Computed values

1. free pair of neutral carbon and cadmium atoms, lowest-energy electronic solution found, vs. two non-interacting atoms: scalar-relativistic LDA (remark: not checked against measurements) V(r = 0.45 Å) 817.2 eV, V(r = 0.5 Å) 612.1 eV, V(r = 0.6 Å) 343.1 eV, V(r = 0.7 Å) 194.6 eV, V(r = 0.8 Å) 114.1 eV, V(r = 0.9 Å) 69.30 eV
2. anion dissociation (Zn(GeH₃)Cl⁻ → Zn(GeH₃)⁻ + Cl, gas phase): ωB97M-V//ωB97X-D3(BJ) (remark: not checked against measurements) dissociation energy D_0 3.73 eV